compound, theory, remark, result
3C-SiC(100) contacted by Sb, r2SCAN with HSE06 band edges, this method failed its lab check, φBn 0.37 eV; φBp 1.85 eV
BAs(110) contacted by Ag, r2SCAN with HSE06 band edges, this method failed a lab check: a barrier's change between two contacts on one III–V crystal; this method failed a lab check: a barrier's change between two nitrides or other such compounds on Si or Ge, φBn 1.42 eV; φBp 0.34 eV
GaN(0001) contacted by La2Ni3, r2SCAN with HSE06 band edges, this method failed its lab check, φBn 0.59 eV; φBp 2.56 eV
MgAg on β-Ga2O3(001), r2SCAN with HSE06 band edges, this method failed its lab check, φBn 0.00 eV; φBp 4.19 eV
Ta(110) in contact with WO3(001) (monoclinic tungsten trioxide type), r2SCAN+rVV10 with HSE06 band edges, -, φBn 0.03 eV
WC on GaN(0001), r2SCAN with HSE06 band edges, this method failed its lab check, φBn 0.77 eV; φBp 2.38 eV
Cu3Au(111) in contact with AlF3(10−10) (rhombohedral trifluoride type), r2SCAN+rVV10 with HSE06 band edges, -, φBn 2.54 eV
Pd(001) in contact with HfSiO4(100) (zircon type), r2SCAN+rVV10 with HSE06 band edges, -, φBn 3.30 eV
cubic NiAl(110)/monoclinic Cu2GeSe3(010) contact, r2SCAN+rVV10 with HSE06 band edges, this method failed a lab check: a barrier's change between two metals on one substrate, φBn -0.02 eV; φBp 0.50 eV
monolayer InSe on ZrTe2, r2SCAN+rVV10 with HSE06 band edges, "this method failed a lab check: a barrier's change between two contacts, against spectra", φBn 0.959 eV; φBp 1.453 eV
InAlAs2(001) contacted by CoGa3, r2SCAN with HSE06 band edges, this method failed its lab check, φBn 0.55 eV; φBp 0.81 eV
InGaAs2 covered by Al0.8Si0.2O1.6, r2SCAN with hybrid band edges, a learned potential made the glass; this method failed its lab check, CBM of Al0.8Si0.2O1.6 relative to InGaAs2 3.652 eV; VBM of InGaAs2 relative to Al0.8Si0.2O1.6 3.361 eV
Rh(001) in contact with ZnF2(100) (rutile type), r2SCAN+rVV10 with HSE06 band edges, -, φBn 2.11 eV
trigonal Ta2N(10-10)/orthorhombic CaNb2O6(010) contact, r2SCAN+rVV10 with HSE06 band edges, this method failed a lab check: a barrier's change between two metals on one substrate, φBn 0.94 eV; φBp 4.35 eV
RhSi on AlGaAs2(001), r2SCAN with HSE06 band edges, this method failed a lab check: a barrier's change between two contacts on one III–V crystal; this method failed a lab check: a barrier's change between two nitrides or other such compounds on Si or Ge, φBn 0.88 eV; φBp 0.86 eV
Si(100) contacted by ErSb, r2SCAN with HSE06 band edges, this method failed its lab check; 4f levels left out, φBn 0.45 eV; φBp 0.67 eV
orthorhombic ScSi(111)/tetragonal HfO2(100) contact, r2SCAN+rVV10 with HSE06 band edges, this method failed a lab check: a barrier's change between two metals on one substrate, φBn 2.35 eV; φBp 3.96 eV
Ge(100) contacted by Hf5Si3, r2SCAN with HSE06 band edges, -, φBn 0.41 eV; φBp 0.24 eV
Si covered by Si0.6La0.4O1.8, r2SCAN with hybrid band edges, a learned potential made the glass; this method failed its lab check, CBM of Si0.6La0.4O1.8 relative to Si 2.479 eV; VBM of Si relative to Si0.6La0.4O1.8 3.758 eV
"Si(100) contacted by ZrSi2, with P segregation", r2SCAN with HSE06 band edges, this method failed its lab check, φBn 0.20 eV; φBp 0.92 eV
Cu(111) in contact with MgF2(100) (rutile type), r2SCAN+rVV10 with HSE06 band edges, -, φBn 2.75 eV
P6/mmm TaB2(10-11) on I4/mmm Ba3In2O6(001), r2SCAN+rVV10 with HSE06 band edges, this method failed a lab check: a barrier's change between two metals on one substrate, φBn -0.40 eV; φBp 2.51 eV
Ge(110) contacted by LaPt5, r2SCAN with HSE06 band edges, this method failed its lab check, φBn 0.68 eV; φBp -0.03 eV
V3B2 on c-BN(001), r2SCAN with HSE06 band edges, this method failed its lab check, φBn 3.12 eV; φBp 2.66 eV